According to PBE+D4, tetragonal In2CaSi2 in P4mm, tetragonal (+1% uniaxial strain parallel to [001]) has a density of states within about 0.2 eV of the Fermi level of 0.166 states/eV per atom, an energy relative to the unstrained cell of 0.430 meV/atom and a uniaxial stress, positive in tension of 0.551 GPa.
According to PBEsol, tetragonal Ni4MgSrO8 in I-4m2, tetragonal (FM spin arrangement) has a formation energy of -1.36 eV/atom.
According to LDA, BiCuSeO in P4/nmm (at 10 GPa) (remark: without LO-TO splitting) has a highest zone-center phonon frequency of 469 cm-1.
According to PET-MAD-S 1.6 (machine-learned potential), Ag3VO4 in C2/c (-1.5% biaxial strain in the (001) plane) has an energy relative to the unstrained cell of 1.080 meV/atom and a mean in-plane stress, positive in tension of -0.760 GPa.
At the r2SCAN level, orthorhombic LiNa3BrCl3 in Ima2, orthorhombic (remark: doubtful: it includes the strain energy of another functional's geometry) shows an energy relative to the R3m order of 0.833 meV/atom.
According to PBEsol, trigonal GaIn2Cu3O6 in P-3m1, trigonal has an elastic constant C33 of 385.1 GPa, an elastic constant C44 of 20.82 GPa, a Poisson's ratio (Hill average) of 0.370, a longitudinal speed of sound in a polycrystal of 5.538 km/s, a transverse speed of sound in a polycrystal of 2.517 km/s and an elastic Debye temperature of 361.3 K.
At the r2SCAN level, monoclinic MnMg2Se3 in C2/m, monoclinic (+2% equibiaxial strain in (100)) shows a theoretical band gap of 1.69 eV.
At the SevenNet-0 (machine-learned potential) level, CsCl-type caesium bromide shows a longitudinal speed of sound in a polycrystal of 2.213 km/s, a transverse speed of sound in a polycrystal of 1.210 km/s and an elastic Debye temperature of 115.1 K. Measurements on it find a longitudinal speed of sound of 2.478 km/s (CsCl type, single crystal, 298 K, Hill average of single-crystal constants, ultrasonic pulse), a transverse speed of sound of 1.408 km/s (CsCl type, single crystal, 298 K, Hill average of single-crystal constants, ultrasonic pulse) and a Debye temperature of 123 K (CsCl structure, 298 K, from Debye-Waller factors, X-ray/neutron diffraction or Mossbauer).
At the LDA level, tetragonal ZnSnO2 in P-4m2, tetragonal shows a formation energy of -1.19 eV/atom.
According to r2SCAN, tetragonal CoMnB2 in I-4m2, tetragonal has a density of states within about 0.2 eV of the Fermi level of 0.471 states/eV per atom, a spin polarisation near the Fermi level of 4.58 % and a largest spin moment on one atom of 2.078 μB.
At the HSE06 level, a sheet of CrNbSe4 (-1.2% biaxial strain in its plane) (remark: doubtful: this k-mesh is coarse for a metal) shows a work function of 5.18 eV.
At the vdW-DF-cx level, tetragonal LaB2C2 in P4/mbm, tetragonal shows a theoretical band gap of 0.00 eV.
According to PBE, Fe5Pt3 in Im-3m has a formation energy of -0.04 eV/atom.
According to PET-MAD-S 1.6 (machine-learned potential), Lu4Bi3P in Pm-3m has a shear modulus (Hill average) of 38.40 GPa, a Young's modulus (Hill average) of 95.74 GPa, an elastic constant C11 of 155.8 GPa, an elastic constant C12 of 16.54 GPa, an elastic constant C44 of 25.20 GPa and a Poisson's ratio (Hill average) of 0.247.
At the PBE level, cubic Pb3Tl in Fm-3m, cubic (remark: doubtful) shows a mean Fermi velocity of 9.545 10⁵ m/s.
According to HSE06@PBE, a 2D sheet of dibismuth tritelluride (uniaxial strain ε_xx = +3%, x ∥ shortest lattice vector) has an electron affinity of 4.38 eV.
At the LAK level, monoclinic LuScF6 in P2/m, monoclinic shows a volume of 12.8 Å³/atom.
According to WC, a 2D sheet of SnVS2Se2 has a net magnetic moment of 0.13 μB/atom.
At the PET-OMat-S (machine-learned potential) level, orthorhombic Pb2Ga2ZrSr in Amm2, orthorhombic shows a volume of 27.3 Å³/atom.
At the GW (G0W0 from PBE) level, SnSiO4 in F-43m shows a theoretical smallest direct gap of 6.090 eV.
At the r2SCAN+rVV10 level, tetragonal zirconium silicon telluride in P4/nmm, tetragonal (under uniaxial strain of -3% in the [110] direction, other dimensions fixed) (remark: doubtful: it relaxed to a cell whose proportions differ from the given one's by over 8%) shows a lowest optical phonon at the zone centre (negative if imaginary) of 73.93 cm⁻¹.
According to PBE, monoclinic LuLaF6 in P2/m, monoclinic has a bulk modulus of 74 GPa.
According to HSE06, trigonal Ti2HfSr3O9 in P-3m1, trigonal ((0001) biaxial strain, ε_∥ = +3%, ε_⊥ = 0) has a theoretical band gap of 3.50 eV.
According to r2SCAN, monoclinic Bi2Sn2Ni3 in C2/m, monoclinic ((001) biaxial strain, ε_∥ = +4.5%, ε_⊥ = 0) has a mean distance to the nearest neighbour of 2.733 Å, a shortest distance from Sn to its first shell of neighbours of 2.731 Å and a longest distance from Sn to its first shell of neighbours of 2.851 Å.